B20 CoSi (space group P213)
functional: r²SCAN
formation energy: -0.49 eV/atom
observed: formation enthalpy = -100 kJ/mol, or -0.52 eV/atom (298 K)

wurtzite CdS (space group P6_3mc), neutral S_i defect, (0001)-oriented, in-plane biaxial strain of -1.6%, supercell size 36 atoms
functional: HSE
calculated widest gap near the Fermi level: 1.781 eV
calculated gap between filled and empty levels: 1.781 eV
observed: undoped CdS (P63mc): band gap = 2.4 eV (295 K)

Pb2TiNbO6 (space group P4/mmm), neutral Ti_Pb defect, 30-atom simulation cell
functional: GGA-PBEsol
density of states within about 0.4 eV of the Fermi level: 0.298 states/eV per atom
spin polarisation near the Fermi level: -1.67 %
net spin moment of the cell: 1.183 μB

ZrTiO4 (space group I41/a), neutral Zr vacancy, 24-atom cell
functional: GGA-PBEsol
mean outward shift of the defect site's first shell of neighbours: 0.230 Å
largest shift of a host atom: 0.402 Å

GaAl2P3(100) surface (space group Imm2), thickness t = 7.7 Å
functional: GGA-PBEsol
surface energy: 0.95 J/m2

B1 YSb, neutral V_Sb defect, 32-atom simulation cell
functional: GGA-PBEsol
density of states within about 0.4 eV of the Fermi level: 0.271 states/eV per atom

Cd3SSe2(110) surface (space group Cmc2_1), thickness t = 8.5 Å
functional: GGA-PBE
calculated smallest direct gap: 1.610 eV

Tl2O (space group R-3m)
functional: PBE+D4
remark: doubtful: it includes the strain energy of another functional's geometry
formation energy: -0.57 eV/atom
observed: formation enthalpy = -175 kJ/mol (298 K)